Within DFT (PBEsol), Ag incorporated on the Ge sublattice in α-PbO2-type GeO2 (Pbcn) (1 out of 8) is found to have a net spin magnetization integrated over the cell of 1 μB and a largest atomic spin magnetic moment of 0.343 μB. Zr incorporated on the Nb sublattice in rhombohedral KNbO3 (R3m) (1 out of 7) was studied in DFT (r2SCAN), where its net spin magnetization integrated over the cell equals 1 μB and its largest atomic spin magnetic moment equals 0.074 μB. Within HSEsol, Sb incorporated on the Te sublattice (site 2 of 3) in Ga4Te3Se (P3m1) (1 out of 12) (remark: doubtful) is found to have a net spin magnetization integrated over the cell of 0.500 μB and a largest atomic spin magnetic moment of 0.107 μB. Within DFT (PBE), a neutral Li vacancy defect (6-fold site) in Li2MnV3O8 (R3) (supercell size: 28 atoms) is found to have a net spin magnetization integrated over the cell of 15 μB and a largest atomic spin magnetic moment of 4.104 μB. Within SCAN, a neutral Se vacancy defect (site 3 of 3) in HfSnSSe3 (P3m1) (supercell size: 24 atoms) (remark: doubtful: the moment doesn't fit the electron count, so bands are partly filled on this k-mesh) is found to have a net spin magnetization integrated over the cell of 1.444 μB and a largest atomic spin magnetic moment of 0.219 μB. Within revPBE+D3(BJ), a neutral Mg vacancy defect (6-fold site) in MgGeO3 (P1) (supercell size: 30 atoms) is found to have a net spin magnetization integrated over the cell of 2 μB and a largest atomic spin magnetic moment of 0.872 μB. A neutral Hf vacancy in HfSiO4 (F-43m) (24-atom cell) was studied in AM05, where its net spin magnetization integrated over the cell equals 4 μB and its largest atomic spin magnetic moment equals 0.832 μB. Within DFT (LDA), a neutral Ge vacancy defect (site 1 of 4) in Ge2SiN4 (Pm) (supercell size: 42 atoms) is found to have a net spin magnetization integrated over the cell of 4 μB and a largest atomic spin magnetic moment of 0.999 μB.